Simulation summary

When a two-dimensional structure of In5GaTe4Se2 is calculated with LAK (remark: doubtful: it includes the strain energy of another functional's geometry), the ΔE_mix vs. isostructural 2D In5GaSe6 and 2D In5GaTe6 is 2.572 meV per atom.